DFT results

formula & symmetry & system & functional & remark & result \\
\hline
Ag$_{3}$Cu$_{3}$La$_{2}$Sr & P-62m & -1.6% uniaxial strain along [11-20] & PBEsol & - & volume 22.3 Å³/atom \\
Ba$_{4}$AsTe$_{3}$ & Pm-3m & on the lattice of Ba4AsSe3 & PBEsol & - & average DOS within approximately ±0.2 eV of the Fermi level 0.520 states/eV per atom; arithmetic mean of the Voigt and Reuss shear moduli 18.10 GPa; polycrystalline Young's modulus (Hill) 49.18 GPa; elastic stiffness constant C$_{11}$ 138.5 GPa; elastic stiffness constant C$_{12}$ 17.38 GPa; elastic stiffness constant C$_{44}$ 5.52 GPa \\
SrHfSb2O8 & P-3 & on the lattice of SrHfP2O8 & PBEsol & - & electron effective mass m* 0.38 m0 \\
CuZnMg$_{5}$Ca & C2/m & - & BEEF-vdW & doubtful: it includes the strain energy of another functional's geometry & ΔH$_{f}$ -0.09 eV per atom \\
SnZnMgO$_{4}$ & Cm & - & WC & - & computed minimum direct band gap 1.821 eV \\
AuAlS2 & P42/m & - & r2SCAN & - & Debye temperature from elastic constants 145.8 K \\
Cu$_{4}$PbCaO$_{6}$ & P2$_{1}$/m & - & PBEsol & doubtful: the k-mesh, or the interpolation on it, may be too coarse & arithmetic mean of the Voigt and Reuss shear moduli 22.96 GPa; polycrystalline Young's modulus (Hill) 61.92 GPa \\
HfCs$_{2}$ClBr$_{5}$ & I4mm & - & LAK & doubtful & hole effective mass (harmonic mean over directions) 1.374 m0 \\
MoPd7 & I4/mmm & -2.25% biaxial strain in the (100) plane & PET-MAD-S 1.6 (machine-learned potential) & - & energy relative to the unstrained structure 11.06 meV atom⁻¹; direction-averaged in-plane stress σ$_{ip}$ (positive for tension) -5.633 GPa \\
Zn$_{3}$PbS$_{4}$ & R3m & on the lattice of PbZn3Se4 & HSE06 & - & computed minimum direct band gap 1.854 eV \\
ZnMn$_{8}$Nb$_{3}$ & P3m1 & - & r2SCAN & doubtful: the average over energy may be far from the value at the Fermi level itself, and can even change the other way & average DOS within approximately ±0.4 eV of the Fermi level 1.063 states/eV per atom \\
Cu2ZnGeS4 & Ama2 & -3% biaxial strain in the (001) plane & PET-MAD-S 1.6 (machine-learned potential) & - & energy relative to the unstrained structure 9.515 meV atom⁻¹; direction-averaged in-plane stress σ$_{ip}$ (positive for tension) -2.797 GPa \\
GaPdNiY$_{2}$ & Imm2 & - & PBEsol & - & ΔH$_{f}$ -0.73 eV per atom \\
WY$_{2}$ & I4/mmm & at 4 GPa & HSE03 & - & volume 24.8 Å³/atom \\
Ge$_{3}$S$_{2}$Se$_{2}$Te$_{2}$ & P3m1 & - & HSE06+D3(BJ) & - & computed energy band gap 0.00 eV \\
β-GaAgO$_{2}$ & - & -1% biaxial strain in the (100) plane & PBEsol & - & reflectivity at 589 nm 15.28 %; real refractive index (589 nm) 2.194; Im(ñ) at 589 nm 0.397; real refractive index (193 nm) 1.929; Im(ñ) at 193 nm 0.696 \\
Zn$_{2}$BaCs$_{2}$Se$_{4}$ & C2/m & - & SevenNet-0+D3(BJ) (machine-learned potential) & - & ΔH$_{f}$ -1.22 eV per atom \\
pyrite-type GeN$_{2}$ & - & +0.5% biaxial strain in the (001) plane & PBEsol & - & computed energy band gap 2.29 eV \\
Pd4Ir4Si3Ge & I4mm & - & HISS & - & average DOS within approximately ±0.4 eV of the Fermi level 0.304 states/eV per atom \\
LuBaO$_{6}$I & P312 & - & PBEsol & doubtful & hole effective mass (harmonic mean over directions) 4.774 m0 \\
BaCu2InSe3S & Cm & -4.5% uniaxial strain along [010] & r2SCAN & - & a 8.753 angstrom; unit-cell edge length b 9.191 angstrom; unit cell dimension c 6.562 angstrom; volumetric mass density 5.485 g/cm³; mean nearest-neighbour distance 2.516 angstrom; d$_{min}$(Ba–first shell) 3.143 angstrom \\
Zn$_{2}$Au$_{2}$Ba$_{3}$P$_{4}$ & P-3m1 & -3% biaxial strain in the (0001) plane & r2SCAN & - & average DOS within approximately ±0.4 eV of the Fermi level 0.195 states/eV per atom; direction-averaged in-plane stress σ$_{ip}$ (positive for tension) -3.837 GPa \\
PtHfSe$_{4}$ & P1 & - & r²SCAN+D3(BJ) & - & computed minimum direct band gap 0.748 eV \\
Mo$_{2}$CrO$_{8}$ & P-3m1 & - & HSE12s & - & computed energy band gap 0.00 eV \\
C$_{10}$H$_{6}$O$_{2}$ & P-1 & at 0.5 GPa & HSE06+D3 & - & computed minimum direct band gap 3.767 eV \\
Ge$_{8}$SiC$_{7}$ & P3m1 & - & LDA & doubtful: it includes the strain energy of another functional's geometry & ΔH$_{f}$ 0.79 eV per atom \\
TiMn2S6 & C2/m & at 4 GPa & rev-vdW-DF2 & - & average DOS within approximately ±0.2 eV of the Fermi level 0.396 states/eV per atom; spin polarization near the Fermi level -25.26 %; maximum spin magnetic moment on a single atom 2.489 μB \\
ordered In$_{0.5}$Ga$_{1.5}$Al$_{2}$NP$_{3}$ & Cm & - & r2SCAN & - & volume 18.8 Å³/atom \\
MnO2 & Pnnm & - & HSE06 & - & net magnetic moment μ 0.00 μB/atom \\
Zr$_{3}$Mg$_{2}$O$_{8}$ & C2/m & - & PBEsol & - & volume 12.8 Å³/atom \\
rhombohedral KNbO3 & R3m & -1.5% biaxial strain in the (11-20) plane & DD-RSH-CAM & - & computed minimum direct band gap 5.704 eV \\
BeHg$_{3}$CdTe$_{5}$ & R3m & - & HSE06 & - & computed minimum direct band gap 0.533 eV \\